Simulation summary

MACE-MPA-0 (machine-learned potential) run on (0001)-oriented TlMo3Te3 surface [P63/m, no. 176], 11.4 Å slab finished: surface energy σ = 0.64 J m-2
PBEsol run on C [Fd-3m], Li substituting for C, 1 in 54 finished: a-axis lattice constant = 3.573 Å, doped-site bond distance d_avg, averaged over the 4 nearest neighbours = 1.792 Å, relative change in mean atomic volume = 1.647 %
PET-OMat-S (machine-learned potential) run on Fe7CoNi6 [P4/mmm] finished: E_form = -0.05 eV per atom
PBE run on GaAl3O6 [R3], neutral Al vacancy (site 3 of 3), 40-atom cell finished: mean outward displacement of first-shell atoms from the defect site = 0.179 Å, largest displacement magnitude among host-lattice atoms = 0.341 Å
PBE+D3(BJ) run on ordered Ga0.625Al0.375Se [P3m1, no. 156], point defect Cd_Al (site 2 of 3), 1/12 substitution finished: substitution energy = 1.17 eV
r2SCAN run on Ti3Sr2BaO9 [P-3m1, no. 164], point defect Cl_O (site 2 of 2), 1/18 substitution finished: a-axis lattice constant = 5.688 Å, unit-cell parameter c = 6.926 Å, doped-site bond distance d_avg, averaged over the 2 nearest neighbours = 2.415 Å, relative change in mean atomic volume = 4.377 %
PBE run on Ti5Ge3 [P63/mcm], V substituting for Ti (8-fold site), 10% V finished: DOS near E_F (about ±0.4 eV) = 0.721 states/eV per atom
PBE run on anti-CdI2-type Ti2O [P-3m1], (10-10) surface, 12.8 Å film finished: electron work function = 3.63 eV